formula & space group & method & result \\
\hline
Sr2Ni3GaGe4 & P-4m2 & r2SCAN & average Bader volume of Sr 17.2 Å³; average Bader volume of Ni 15.7 Å³; average Bader volume of Ga 16.9 Å³; average Bader volume of Ge 20.0 Å³ \\
Pd$_6$Cu$_2$Ga & Fmmm & r2SCAN & unscreened free-electron (Drude) plasma energy 5.85 eV; minimum Drude plasma frequency over polarization directions 5.66 eV; localised surface plasmon Q factor (−ε$_1$/ε$_2$) for 633 nm light 0.55; solar absorptance of an opaque sample 34 %; luminous transmittance of a 10 nm thick film 29 %; spectral extent of optical hyperbolicity 0.00 eV \\
C$_{12}$H$_{22}$Br$_2$MgN$_{10}$O$_6$ & P$\bar{1}$ & r2SCAN+rVV10 & E(VB) − E(VB−1) 0.00 eV \\
Zr3AuZn2 & P4/mmm & r2SCAN & Zr 4d electron count per atom (filled states) 3.4; occupied Zr 4d band center relative to the Fermi level -1.90 eV; Au 5d electron count per atom (filled states) 9.5; occupied Au 5d band center relative to the Fermi level -5.22 eV; Zn 3d electron count per atom (filled states) 9.9; occupied Zn 3d band center relative to the Fermi level -7.38 eV \\
Ba$_3$Gd(BO$_3$)$_3$ & R$\bar{3}$ & r2SCAN & Weiss temperature θ$_W$ -0.23 K \\
LaPd$_2$Ga$_2$ & I4/mmm & r2SCAN & bulk elastic modulus 99 GPa \\
Y$_2$IrSn & P4/mmm & r2SCAN & color coordinate L* 76; a* coordinate in CIELAB color space 5; CIELAB yellow-blue coordinate b* 0.00; chroma C* 5 \\
ScNbGe & P4/nmm & r2SCAN & unscreened free-electron (Drude) plasma energy 3.75 eV; minimum Drude plasma frequency over polarization directions 2.66 eV; lowest plasmon frequency 17.38 eV; solar absorptance of an opaque sample 47 %; luminous transmittance of a 10 nm thick film 22 %; spectral extent of optical hyperbolicity 0.00 eV \\
Fe5GaAl2 & I4/mmm & r2SCAN & absorption cross section per particle volume (C$_{abs}$/V) for a small sphere immersed in water, 400 to 700 nm 19 μm²/μm³; absorption cross section per particle volume (C$_{abs}$/V) for a small sphere immersed in water, 700 to 1350 nm 6.7 μm²/μm³ \\
YMg$_{11}$Cu & C2/m & r2SCAN & number of electrons outside the atoms per formula unit 4.32 \\
RbAgZnSe$_2$ & Cmme & r2SCAN+rVV10 shifted to the HSE06 gap & computed optical absorption onset relative to E$_g$ 0.66 eV; direct-transition absorption onset at α = 10 × 10⁴ cm⁻¹ 3.44 eV; direct absorption coefficient at 589 nm 0.00 per μm; ideal solar cell efficiency for a 0.5 μm thick absorber with direct absorption only 3.3 % \\
Fr$_2$B$_{12}$H$_{12}$ & Fm$\bar{3}$ & r2SCAN & electron effective mass 0.54 mₑ \\